NiCu4Al2 (R-3m), +2.4% uniaxial strain along [11-20] by SevenNet-l3i5 (machine-learned potential) -> atomic volume 12.7 Å³ per atom
Bi₃S₄ (R-3m, no. 166) by rVV10 -> formation enthalpy -0.41 eV/atom
Pt₃ZrTeSe₇ (P3m1, no. 156) by GFN1-xTB (tight binding) -> average DOS within approximately ±0.4 eV of the Fermi level 0.545 states/eV per atom
C6Br4O6Ru2 (C2/m), at 8 GPa by PBE0 -> calculated bandgap 4.09 eV
Hf₂TiPd₄P₄ (Pm, no. 6) by PET-OMAD-S (machine-learned potential) -> polycrystalline shear modulus in the Voigt-Reuss-Hill approximation 58.51 GPa, Young's modulus E in the Hill approximation 155.7 GPa, Poisson's ratio (Voigt–Reuss–Hill average) 0.331, polycrystalline longitudinal sound velocity 5.035 km s⁻¹, vt (polycrystal) 2.532 km s⁻¹, θD from the mean sound velocity 337.0 K
LiMgFeO₃ (Imm2, no. 44), +1.5% strain applied along the [001] axis by LDA+U -> magnetic moment per atom 0.00 Bohr magnetons per atom
ordered Zr₅Mo₀.₅W₀.₅ (P-1, no. 2) by PET-OMat-S (machine-learned potential) -> formation enthalpy 0.05 eV/atom
Cd4Hg3S6Se (R3m) by PET-MAD-S 1.6 (machine-learned potential) -> K0 56 GPa
Ga₆AlPSb₆ (Imm2, no. 44), -2% equibiaxial strain in (001) by DFT-HSE06 -> calculated min. direct gap 0.999 eV, directionally averaged hole effective mass (harmonic mean) 0.187 m_e, elastic strain energy 7.102 meV per atom, average in-plane stress (σxx + σyy)/2 (tensile > 0) -2.119 GPa
Pt₂CuGa (P4/mmm, no. 123) by WC -> formation enthalpy -0.47 eV/atom
CsBe₂I₅ (C2, no. 5) by DFT-HSE06 -> atomic volume 40.1 Å³ per atom
Co₂B₃ (P6₃/mmc, no. 194), lattice fixed to that of Ru₂B₃ by DFT-HSE06 -> calculated bandgap 0.00 eV
RbScSSe (R3m) by SevenNet-l3i5 (machine-learned potential) -> formation enthalpy -1.66 eV/atom
MgHg2ZnSe4 (R3m) by WC -> formation enthalpy -0.58 eV/atom
Ta₄Nb₇ (P-1, no. 2), pressure: 3 GPa by SG4 -> average DOS within approximately ±0.4 eV of the Fermi level 1.401 states/eV per atom
Ni₂Ag₂In₅Bi (P3m1, no. 156), +1.5% equibiaxial strain in (0001) by SevenNet-0 (machine-learned potential) -> atomic volume 22.0 Å³ per atom
Zr6GeBi2 (P-62c) by DFT-r2SCAN -> formation enthalpy -0.47 eV/atom
Mg₆SnO₈ (Fm-3m, no. 225) by DFT-PBEsol (remark: without LO-TO splitting) -> maximum zone-center phonon frequency (no LO-TO splitting) 608 cm^-1
MnPdTe (R3m, no. 160) by DFT (LDA) -> magnetic moment per atom 0.00 Bohr magnetons per atom
ordered NbS₀.₅Se₀.₅Te (P3m1, no. 156), P3m1 ordering, 10% unlike pairs by DFT-HSE06 -> calculated bandgap 0.00 eV
Ta2TiSi3C6 (P3m1), +3% biaxial strain in the (11-20) plane by HSEsol -> calculated bandgap 0.00 eV
CaAuAg₃ (I4mm, no. 107), lattice fixed to that of CaAuCd₃ by MACE-MPA-0 (machine-learned potential) -> K0 27 GPa
CoNi3Al4 (Pmmm) by DFT (LDA) -> average DOS within approximately ±0.2 eV of the Fermi level 0.483 states/eV per atom
NaAgI₆ (P-1, no. 2) by DFT-PBEsol -> K0 9 GPa